Q: What does LDA on r2SCAN+rVV10 geometries give for a free-standing (112) film of 8 cation layers cut from tetragonal (P42/nmc) ZrO2 (indexed on a 3.6 × 3.6 × 5.2 Å cell, with 1 × (3 O replaced by 2 N) on each face per 37 Å² cell) (remark: not checked against measurements; it may have no barrier to the lower form; only metastable)?
A: The specific surface energy (mean of both faces, relative to the crystal and free NH3 and H2O at 0 K) is 3.67 J m-2, the E_rel w.r.t. bulk monoclinic P21/c, NH₃(g) and H₂O(g) at 0 K is 1113.7 meV per cation, the total energy change from the clean film per replacement of 3 O by 2 N, with NH₃ uptake and H₂O release (exothermic if negative) is 4.323 eV and the magnitude of the vacuum-level step across the film is 0.14 eV.

Task: estimate the one-shot HSE06 on r2SCAN+rVV10 orbitals and geometries result for a slab model of the monoclinic HfO₂ (011) surface (P21/c, free-standing, 8 cation layers) (3 NH₃(ads) per side per cell, cell area 37 Å²) (remark: not checked against measurements).
Answer: specific surface energy (mean of both faces, relative to the crystal and free NH3 at 0 K) 0.42 J m-2, energy with respect to the bulk monoclinic (P21/c) phase and isolated NH₃ at 0 K 122.9 meV per cation and total-energy change on adsorption per NH₃ added to the pristine slab (negative if stabilizing) -0.924 eV

Q: What does r2SCAN+rVV10 give for a free-standing (010) film of 6 cation layers cut from monoclinic (P21/c) Hf0.5Zr0.5O2 (Hf and Zr in alternate planes, with 2 × (O replaced by NH) on each face per 27 Å² cell) (remark: not checked against measurements)?
A: The specific surface energy (mean of both faces, relative to the crystal and free NH3 and H2O at 0 K) is 2.96 J m-2, the E_rel w.r.t. bulk monoclinic P21/c, NH₃(g) and H₂O(g) at 0 K is 819.3 meV per cation and the surface functionalization energy per O replaced by NH (from the bare film, reactant NH₃, byproduct H₂O, negative if downhill) is 1.059 eV.